tetragonal K₁₅F₁₆ (I4/m), no spin; r2SCAN+rVV10; volume: 20.4 Å³/atom
Sb2O2S (Pmmn); r2SCAN+D4; volume: 23.1 Å³/atom